Simulation summary

Task: estimate the HISS result for substitutional N at the O site in amorphous InGaZnO₄ (on O site, pre-defect bond distances to Ga/Zn/In = 1.86/1.97/2.21 Å) (remark: a learned potential made the glass; not checked against measurements, and a related check on crystals missed; a single hole may be bound too weakly; one site in one model).
Answer: (+1/0) donor level below the conduction band 0.94 eV, (0/-1) acceptor level below the conduction band 1.08 eV, (+1/0) donor level above the valence band 2.61 eV and (0/-1) acceptor level above the valence band 2.47 eV